Computed values

We ran HSE on tetragonal AuGaTe2 (space group I-42d, tetragonal) and found that its calculated electronic band gap is 0.27 eV.
We ran DFT-LDA on monoclinic WMo2TaO8 (space group P2/m, monoclinic) and found that its calculated electronic band gap is 0.00 eV.
We ran r²SCAN on tetragonal Cd2Zn3Se5 (space group I-4m2, tetragonal) (+3.6% biaxial (001) strain at constant perpendicular cell length) and found that its calculated electronic band gap is 1.20 eV.
When monoclinic C6H8N2O2Te (space group P21/c, monoclinic) is calculated with MVS, the calculated electronic band gap is 2.19 eV.
When tetragonal Ag2ZnSnS4 (space group P-42c, tetragonal) is calculated with r²SCANh, the calculated electronic band gap is 1.39 eV.
When hexagonal Hf4AuGeC2 (space group P-6m2, hexagonal) (+3% biaxial (0001) strain at constant perpendicular cell length) is calculated with MVS, the calculated electronic band gap is 0.00 eV.
Measurements on In2S3 (β, I41/amd) find a band gap of 2.0 eV (direct). We ran r²SCAN+D3(BJ) on rhombohedral In2S3 (space group R-3m, rhombohedral) and found that its calculated electronic band gap is 1.30 eV.
We ran HSE on Ni10HgAu (space group C2/m) (+2.25% shear strain between [010] and [100]) and found that its calculated electronic band gap is 0.00 eV.